At the r2SCAN+rVV10 level, a surface Hf atom (bonded to 6 O, and to O of the adsorbate; 1.6 Å below the adsorbate-free surface's top heavy atom) beside intact adsorbed benzaldehyde on hydroxylated monoclinic HfO2(-111), with 2.3 terminal OH and 2.3 bridging OH per nm² (coverage 0.76 per nm²) shows a distance from Hf to its nearest bonded O neighbour of 2.05 Å, a largest bonded Hf–O distance of 2.24 Å and a Hf(surface)-O(adsorbate) bond distance of 2.28 Å.